Simulation summary

formula & system & method & remark & initial-state Ga 1s core-level binding energy shift relative to the Ga average in the defect-free film [eV] & Ga 1s binding energy shift in the initial-state approximation, relative to the same atom without the defect [eV] \\
\hline
InGaZnO$_4$ in the amorphous state & Ga atom (bonded to 4 O; 2.11 Å from the defect) at an O vacancy holding one H (charge -1; as H on metal; the missing O was bonded to 1 In, 2 Ga and 1 Zn; nearest metals Ga at 1.8 Å, Ga at 2.1 Å, In at 2.3 Å, Zn at 2.4 Å and In at 3.7 Å) & r²SCAN & not checked against measurements; a learned potential made the glass; metals trap two of the electrons, and in HSE06 such forms are almost never as stable as charge +1; without the cell's charged background, about 0.2 eV higher per unit of positive charge; with the core hole its sign may differ & 0.71 & 0.33 \\